Within ωB97X-D3(BJ), gaseous LaEt2(OH)⁺ (doublet, rearranged, cation of: diethyl(hydroxo)lanthanum) is found to have a minimum La-C distance of 2.407 Å and a R_La–O of 2.100 Å.